Computed values

crystal; symmetry; case; theory; remark; result
wurtzite aluminum nitride; -; Sc-vacancy pair (Sc_Al–Vac_Al), charge -1, spin 1, about Cs symmetry, nucleus: Al with 4 N at 1.87 to 1.89 Å, 1.89 Å from the atom with the most spin, mean of 2 alike; HSE06; -; "²⁷Al quadrupolar coupling constant 3.71 MHz; asymmetry parameter η 0.80; local spin population from Voronoi analysis 0.004 electrons; atomic s spin population ρs (PAW sphere) -0.003 electrons; p-orbital spin population in the atom's PAW sphere -0.004 electrons; d contribution to the site's PAW-sphere spin magnetisation 0.005 electrons"
gas-phase abstraction SiH(N(CH3)2)3 + NH2 → SiH(N(CH2)(CH3))(N(CH3)2)2 + NH3; -; -; ωB97M-V//ωB97X-D3(BJ); this method missed its lab check on activation energies; H(TS) − H(separated reactants) at 298 K on the doublet (S = 1/2) surface 10.7 kJ mol⁻¹
reaction Ni(iPr-amd)* → Ni(CH3CH(CH3)NC(CH3)NC(CH3)CH3)* + H* on Al-terminated Ni2Al3(10-11); -; iPr-amd: N,N'-diisopropylacetamidinate; optB88-vdW//rev-vdW-DF2; "the same calculation in rev-vdW-DF2 missed its lab check; the barrier may be too low, as DFT didn't follow the whole path"; transition-state energy relative to the adsorbed reactant 1.63 eV
a Ga vacancy near the interface of HfO2 on GaN(0001); -; 6.1 Å into the GaN from interface 1, the Ga face, (0001), of GaN against HfO2, at a site bonded to 4 N; HSE06; "one site in one model; not converged with the cell's size; this method missed its lab check; includes rebonding"; ΔQ between the relaxed geometries of charge states -1 and -3 11.7 amu^½ Å
pristine iridium (111) substrate; -; "surface Ir atom (bonded to 9 Ir, and to Cl of the adsorbate; level with the adsorbate-free surface's top heavy atom; one of 5 alike) beside the adsorbed product of the step MoCl5 → MoCl4* + Cl*, surface coverage 0.98 nm⁻²"; r2SCAN on r2SCAN+rVV10 geometries; the product may have lower forms; "net Bader charge of the iridium atom in the ground state 0.05 e; Q_Bader of Ir (final state, incl. core-hole charge) -0.11 e; range (max − min) of Ir 4f7/2 shifts over like atoms in the initial-state approximation 0.13 eV"
a-InGaZnO (In:Ga:Zn = 4:1:1); -; "O atom (neighbours Ga at 1.96 Å (which has 5 O), In at 2.19 Å (6 O), In at 2.19 Å (5 O), In at 2.32 Å (7 O); 3.99 Å from the defect) at an O vacancy with one H 2.6 Å away (charge -1; as H on metal; the missing O was bonded to 3 In and 1 Zn; the metals nearest to the vacant site are Ga at 1.7 Å, In at 1.7 Å, In at 2.5 Å, In at 2.9 Å and Zn at 3.2 Å)"; HSE06 on r2SCAN geometries; "such values missed their lab check; a learned potential made the glass; metals trap two of the electrons, and in HSE06 such forms are almost never as stable as charge +1; the sign means little, as η is near 1"; "¹⁷O quadrupolar coupling constant C_Q -2.39 MHz; electric field gradient asymmetry parameter 0.94"
amorphous Si3N4 with 4.3 NH2 and 4.3 NH per nm²; -; etch step (*N)3Si(NH2) + HCl(g) → (*N)3SiCl + NH3(g) (HCl replacing NH2), at the Si that starts bonded to N at 1.72, N at 1.75, N at 1.77 and N at 1.77 Å, whose 1.72 Å bond breaks, 1.16 nm² cell; RPBE//r2SCAN+rVV10; "not checked against measurements; a proton is already shared or passed in the adsorbed state; one patch of a glass that a learned potential made; one site of one small amorphous model; the surface is metastable, as it has a lower form"; E_ads = E(surface + reactant) − E(surface) − E(reactant) -0.71 eV
zinc-blende gallium(III) arsenide; F-43m; Ga-N pair (Ga_As–N_As), lowest-energy structure taken separately for each charge; DD-r2SCAN; -; "double acceptor level (1−/2−) above Ev 0.81 eV; pressure coefficient of the (-1/-2) charge transition level with respect to the valence band edge 13 meV/GPa; linear pressure coefficient of E_CBM − ε(-1/-2) 101 meV/GPa"